Experimentally, Bi2Se3 (R-3m) has a cohesive energy of 2.62 eV per atom (heats of formation). Experimentally, Bi2Se3 (tetradymite, R-3m) has a density of 7.51 g/cm³.
Q: What does DFT (r2SCAN) give for guanajuatite (Bi2Se3)?
A: The theoretical density is 7.31 g/cm3, the E_hull (compound itself excluded from the hull) is 14 meV/atom and the cohesive energy E_c is 2.85 eV atom⁻¹.

Task: estimate the r²SCAN+rVV10 result for WOSe2 [P4/nbm].
Answer: theoretical density 5.36 g/cm3, E_hull (compound itself excluded from the hull) 345 meV/atom and cohesive energy E_c 4.90 eV atom⁻¹